| Crystal | Space group | System | Theory | Result |
|---|---|---|---|---|
| Pt2CuZn | P4/mmm | Pd substituting for Cu, 1 in 8 | OFR2 | electronic density of states near the Fermi level (within about 0.4 eV) 0.598 states/eV per atom |
| A15 Nb3In | - | substitutional Au impurity at the In site, 6.25% Au | rev-vdW-DF2 | electronic density of states near the Fermi level (within about 0.4 eV) 1.254 states/eV per atom |
| C15 TiCo2 | Fd-3m | In substituting for Co, 1 in 16 | r2SCAN | electronic density of states near the Fermi level (within about 0.4 eV) 1.047 states/eV per atom; spin polarisation near the Fermi level -31.67 %; total spin moment per cell 14.18 Bohr magnetons; maximum atom-resolved spin moment 1.544 Bohr magnetons |
| monoclinic Sc2FeSiSn | C2/m, No. 12 | neutral Si interstitial, 30-atom cell | HSE06 | electronic density of states near the Fermi level (within about 0.4 eV) 0.401 states/eV per atom |
| cubic TaRu3B | Pm-3m, No. 221 | neutral Ta on the Ru site, 35-atom cell | PBEsol | electronic density of states near the Fermi level (within about 0.4 eV) 0.427 states/eV per atom |
| tetragonal Zr2Pd2Cu2GaAl | P-4m2, No. 115 | - | TM | electronic density of states near the Fermi level (within about 0.4 eV) 0.415 states/eV per atom |
| La6Pd9Au3Si2Sb10 | C222 | close pair | PBEsol | electronic density of states near the Fermi level (within about 0.4 eV) 0.356 states/eV per atom |
| Ag2Cu | P-3m1 | - | HSE12 | electronic density of states near the Fermi level (within about 0.4 eV) 0.215 states/eV per atom |